[PBEsol on HSE06 geometries] monoclinic HfO2, lanthanum substituting for hafnium paired with niobium substituting for hafnium (LaHf–NbHf), charge +1, spin 1/2, about C1 symmetry, nucleus: Hf with 7 O at 2.02 to 2.22 Å, 2.22 Å from the atom with the most spin: net spin on the atom (in its Voronoi cell) = -0.003 electrons
[r²SCAN on HSE06 geometries] 4H-SiC, boron substituting for carbon paired with chlorine substituting for carbon (BC–ClC), 4H polytype, charge +1, spin 1/2, on the hexagonal site of C and the quasi-cubic site of C, about Cs symmetry, nucleus: C with 4 Si at 1.88 Å, 4.36 Å from the atom with the most spin: net spin on the atom (in its Voronoi cell) = 0.018 electrons